[HSE] HfZr2CrC4 (C2/m): net magnetization = 0.25 μB per atom
[GGA-PBEsol] LiScInAl (Pmmm): formation energy from the elements = -0.37 eV/atom
[r²SCAN] Co2ScO6 (P-31m): formation energy from the elements = -1.75 eV/atom
[AM05] Cr5Ir (P4/mmm), -1.5% biaxial strain parallel to (001): electronic density of states near the Fermi level (within about 0.2 eV) = 1.024 states/eV per atom
[r²SCAN] TaNb3As2P2 (Cm): formation energy from the elements = -0.92 eV/atom
[GGA-PBEsol] Mn5CoIn6 (Immm): crystallographic density D_x = 7.661 g cm⁻³, mean nearest-neighbor separation = 2.668 angstrom, cell parameter a = 5.318 angstrom, unit-cell edge length b = 9.035 angstrom, length of lattice vector c = 9.226 angstrom, ⟨d_NN⟩ (In site, 6-fold coordination) = 2.708 angstrom
[GGA-PBEsol] Ti3Sn (Cmcm): mean atomic volume = 17.3 Å³ per atom
[GAM] PdNi6Sn4 (P3m1) (remark: doubtful: it includes the strain energy of another functional's geometry): formation energy from the elements = -0.25 eV/atom
[GGA-PBEsol] NaCl-type RaO: polycrystalline Poisson's ratio ν (Hill average) = 0.298, longitudinal wave speed c_L in a polycrystal = 3.588 km/s, transverse acoustic velocity v_T in polycrystalline form = 1.925 km/s, Debye temperature Θ_D from the average sound velocity = 225.6 K
[GGA-PBEsol] Al5Ga3Sb4As4 (Cm): Debye temperature Θ_D from the average sound velocity = 289.2 K
[r²SCAN] Pb3Cu2SSe4 (R3m): crystallographic density D_x = 7.961 g cm⁻³, mean nearest-neighbor separation = 2.771 angstrom, cell parameter a = 4.016 angstrom, length of lattice vector c = 49.12 angstrom, ⟨d_NN⟩ (Cu site, 6-fold coordination) = 2.652 angstrom
[r²SCAN] Sc6WO12 (R-3), biaxially strained by +2.4% in the (0001) plane, cell otherwise fixed: mean biaxial stress (tension positive) = 8.646 GPa
[r²SCAN] CuNbO3 (P21/c), biaxially strained by +2% in the (001) plane, cell otherwise fixed: E_onset (α = 10 μm⁻¹) = 1.533 eV, reflectance (589 nm) = 33.47 %, n at 589 nm = 3.017, 589 nm extinction coefficient = 1.415, n at 193 nm = 1.935, 193 nm extinction coefficient = 1.496
[SevenNet-0 (machine-learned potential)] FeCo3Zn4 (P4/mmm), +3% biaxial strain in the (001) plane: E_strained − E_unstrained = 8.116 meV atom⁻¹, mean biaxial stress (tension positive) = 2.718 GPa
[GGA-PBEsol] Ni9ZnSn2 (P4/mmm) (remark: without LO-TO splitting): maximum zone-center phonon frequency (no LO-TO splitting) = 273 1/cm
[GW (G0W0@HSE06)] Al3PO7 (R3m): calculated minimum direct band gap = 8.922 eV